Task: estimate the GGA-PBEsol result for tetragonal MoNbN (space group P4/nmm) (+1% equibiaxial strain in (001)).
Answer: D(E) averaged from about 0.2 eV below to about 0.2 eV above EF 0.315 states/eV per atom, strain energy Es 5.137 meV atom⁻¹ and mean biaxial stress (tension positive) 6.417 GPa

Task: estimate the r²SCAN result for orthorhombic Al2In3P3As2 (space group Imm2).
Answer: average volume per atom 24.5 Å³ per atom

Q: What does HSEsol give for tetragonal MoKCs2BrF5 (space group I4mm)?
A: The vt (polycrystal) is 1.444 km/s and the θD from elastic constants is 168.5 K.

Q: What does AM05 give for rhombohedral Sc4ZnAs4S (space group R3m)?
A: The directionally averaged hole effective mass (harmonic mean) is 2.144 m_e.